Simulation summary

- Nd₂ScCrO₆ (space group P2₁/c): r2SCAN+U non-4f contribution to the total magnetic moment 0.00 μB per formula unit
- CsCN7 (space group P212121): r2SCAN meta-GGA hole effective mass along a 3.1 m₀
- NaCuMnCl5 (space group C2/c): r2SCAN+U+rVV10 calculated minimum direct band gap 0.73 eV
- CaMg4Ag5 (space group P4/mmm): r2SCAN meta-GGA worst-axis resistivity scaling figure of merit ρ_0 × λ 12.6 ×10⁻¹⁶ Ω m²
- Np₅PS₄ (space group I4/m): HSE06 hybrid DFT calculated band gap E_g 0.00 eV
- BaInGe₂Se₆ (space group C2/c): r2SCAN+rVV10 calculated band gap E_g 0.00 eV
- SrMnRhP₂ (space group I4̄m2): r2SCAN meta-GGA elastic shear modulus 39.1 GPa, tensile modulus 100 GPa, Poisson's ratio 0.28, mass per unit volume 5.52 g/cm³, bulk modulus (K) 72.9 GPa, universal anisotropic index 0.56
- C₁₀H₁₄MnO₉ (space group P1̄): r2SCAN+rVV10 E_above_hull 166 meV atom⁻¹, cohesive energy 4.77 eV atom⁻¹, mass per unit volume 1.90 g/cm³
- HoAgS₂ (space group P4₃2₁2): r2SCAN shifted to the HSE06 gap RI at 589 nm (polarization ⊥ c) 2.71, index of refraction for c-polarized light (589 nm) 2.64
- FeNiIrGa (space group F4̄3m): r2SCAN meta-GGA DOS at E_F with SOC 0.83 per eV per atom
- Sc₆P₂OS₃ (space group C2/m): r2SCAN meta-GGA 44 component of the elastic stiffness tensor in Voigt notation 99.8 GPa, 55 component of the elastic stiffness tensor in Voigt notation 65.6 GPa, 66 component of the elastic stiffness tensor in Voigt notation 61.2 GPa, 15 component of the elastic stiffness tensor in Voigt notation 12.5 GPa, 25 component of the elastic stiffness tensor in Voigt notation -8.4 GPa, 35 component of the elastic stiffness tensor in Voigt notation -8.3 GPa
- TiTaS₃ (space group P2₁/m): r2SCAN meta-GGA perceptual lightness L* 63, CIE 1976 a* coordinate 0.00, yellowness (b*) -1, CIELAB chroma C* 1
- Ba₂ZrO₃ (space group Immm): r2SCAN meta-GGA interband ε_2 at 0.5 eV 14, interband ε_2 at 0.75 eV 9.8, interband ε_2 at 1 eV 6.9, interband ε_2 at 1.25 eV 5.2, interband ε_2 at 1.5 eV 4.7, interband ε_2 at 2 eV 3.1
- Ag₅Au₄Ga (space group P1̄): r2SCAN meta-GGA plasma energy 6.81 eV, root-mean-square Fermi velocity 10.6 ×10⁵ m/s, ρ_0λ product 11.7 ×10⁻¹⁶ Ω m², minimum plasma frequency 6.32 eV, max. plasma freq. 7.10 eV, ρλ along the most favorable axis 10.8 ×10⁻¹⁶ Ω m²
- TiAuGa (space group Immm): r2SCAN meta-GGA DOS at E_F with SOC 0.45 per eV per atom
- SrCu3Sb2 (space group C2/m): r2SCAN meta-GGA interband ε_2 at 3 eV 15, interband ε_2 at 5 eV 7.1